First-principles data

formula & symmetry & functional & density of states within about 0.2 eV of the Fermi energy [states/eV per atom] \\
\hline
IrCuZn4Si2 & No. 187 & HSEsol & 0.240 \\